Calculated properties

Q: What does GGA-PBEsol give for CdHg3Mg4S2Se6 (Cm) (-1% uniaxial strain along [010])?
A: The calculated smallest direct gap is 0.250 eV.

Q: What does rVV10 give for C₁₄H₁₆Cl₂N₂O₆ (P1̄) (pressure: 2 GPa)?
A: The hole mass (harmonic mean over directions) is 3.977 m_e.

Task: estimate the LDA result for rutile HfO₂.
Answer: calculated band gap 3.83 eV
Experimentally, HfO2 (phase not stated) has a band gap of 5.6 eV.

Task: estimate the PET-OMat-S (machine-learned potential) result for Co2 Nb1 Pt1 (Amm2).
Answer: shear modulus (Hill average) 109.8 GPa, Young's modulus (Hill average) 282.8 GPa, Poisson's ratio (Hill average) 0.287, longitudinal speed of sound in a polycrystal 5.432 km/s, transverse speed of sound in a polycrystal 2.968 km/s and elastic Debye temperature 413.7 K

Task: estimate the GFN1-xTB (tight binding) result for In5NAs4 (I4/mmm).
Answer: volume 18.1 Å³/atom

Task: estimate the SevenNet-l3i5 (machine-learned potential) result for BaCuPS4 (I-4).
Answer: shear modulus (Hill average) 6.47 GPa, Young's modulus (Hill average) 18.20 GPa, elastic constant C11 59.05 GPa, elastic constant C12 35.14 GPa, elastic constant C13 29.13 GPa and elastic constant C33 27.37 GPa

Task: estimate the GGA-PBEsol result for Cl6 Cs1 P1 (F4̄3m) (remark: without LO-TO splitting).
Answer: highest zone-center phonon frequency 437 cm-1

Q: What does LDA give for Mn2 Sn1 V1 (P4/mmm) (remark: doubtful: it includes the strain energy of another functional's geometry)?
A: The formation energy is 0.10 eV/atom.

Task: estimate the r²SCAN result for Au1 Pd9 Sn2 (P4/mmm).
Answer: volume 15.9 Å³/atom

Q: What does r²SCAN give for Co4 Cu1 Ni1 (P6̄)?
A: The lowest optical phonon at the zone centre (negative if imaginary) is 137.6 cm⁻¹.

Q: What does GGA-PBEsol give for Ag1 Cd1 Cu1 Se2 Sn1 Te2 (P1)?
A: The volume is 28.1 Å³/atom.

Q: What does r²SCAN+D3(BJ) give for O2 Si1 (P3̄m1)?
A: The calculated band gap is 7.30 eV.
In the lab, O2 Si1 (phase not stated) shows a band gap of 9.0 eV (indirect).

Task: estimate the GGA-PBEsol result for KPrO2 (R-3m).
Answer: density of states within about 0.2 eV of the Fermi level 1.419 states/eV per atom, mean Fermi velocity 0.617 10⁵ m/s, spin polarisation near the Fermi level 100 % and largest spin moment on one atom 1.875 μB

Task: estimate the GGA-PBEsol result for Ag1 Au1 Sc1 (P4/mmm).
Answer: lowest optical phonon at the zone centre (negative if imaginary) 73.35 cm⁻¹

Q: What does r²SCAN give for Ca3 F2 Sn1 (Cmcm) (pressure: 2 GPa)?
A: The volume is 22.1 Å³/atom.

Task: estimate the GGA-PBEsol result for Pu1 Sb1 (Fm3̄m).
Answer: formation energy -0.71 eV/atom
Measurements on it find a formation enthalpy of -150 kJ/mol (298 K).

Q: What does GAM give for FeVAs2O8F2 (P-1)?
A: The volume is 13.1 Å³/atom.

Q: What does GGA-PBEsol give for ordered Be₂ZnSe₂.₅Te₀.₅ (P3m1)?
A: The volume is 19.6 Å³/atom.

Task: estimate the GGA-PBEsol result for Ag1 C1 N1 Se1 (Pnnm) (under biaxial strain of -2.4% in the (010) plane).
Answer: calculated band gap 1.83 eV

Task: estimate the BEEF-vdW result for Mn4CuGaC2 (P-6m2).
Answer: net magnetic moment 1.10 μB/atom

Task: estimate the r²SCAN result for Cr2 Mn1 (C2/m) (under biaxial strain of -3% in the (010) plane).
Answer: lattice constant a 8.570 Å, lattice constant b 2.866 Å, lattice constant c 5.448 Å, density 8.320 g/cm³, mean distance to the nearest neighbour 2.374 Å and shortest distance from Cr to its first shell of neighbours 2.374 Å

Q: What does r²SCAN give for Au1 Cu3 S2 (R32)?
A: The hole mass (harmonic mean over directions) is 1.380 m_e, the elastic constant C11 is 92.74 GPa, the elastic constant C12 is 76.00 GPa, the elastic constant C13 is 29.99 GPa and the elastic constant C33 is 68.03 GPa.

Task: estimate the optB86b-vdW result for Cu1 Ir3 Si4 Ti2 (P4̄m2).
Answer: volume 14.8 Å³/atom

Task: estimate the GW (G0W0 from PBE) result for Cd2 In1 Na1 Se4 (I4̄2m) (cell parameters taken from AgCd₂InSe₄).
Answer: calculated smallest direct gap 2.127 eV

Q: What does r²SCAN give for AuCd-type MoPt (uniaxial strain ε = -1% along [100])?
A: The volume is 15.0 Å³/atom.

Q: What does LDA give for Bi1 Co1 Ta3 (P2₁/m)?
A: The density of states within about 0.2 eV of the Fermi level is 0.704 states/eV per atom.

Q: What does GGA-PBEsol give for HoSe (I4/mmm) (remark: doubtful)?
A: The lattice constant a is 4.074 Å and the longest distance from Ho to its first shell of neighbours is 2.881 Å.

Task: estimate the GGA-PBEsol result for Al4 Ir3 Pt1 (P2/m).
Answer: formation energy -0.83 eV/atom

Task: estimate the r²SCANh result for Mg2HfZrN4 (P2/m) (+1% biaxial strain in the (001) plane).
Answer: calculated band gap 2.08 eV

Task: estimate the r²SCAN result for ordered Ba₀.₅Sr₀.₅Ca₂P₂ (C2/m).
Answer: volume 29.9 Å³/atom

Q: What does r²SCAN give for O3 Sr1 Zr1 (Pnma) (uniaxial strain ε = +1.2% along [100])?
A: The calculated smallest direct gap is 4.309 eV.

Q: What does r²SCAN give for Hf2 N2 Se1 (Immm)?
A: The formation energy is -1.94 eV/atom.